Simulation summary

| Crystal | Symmetry | System | Method | V/N [Å^3/atom] |
|---|---|---|---|---|
| Ti2TaHfSi4 | Pmmm | +1% biaxial strain in the (001) plane | PET-MAD-S 1.6 (machine-learned potential) | 15.7 |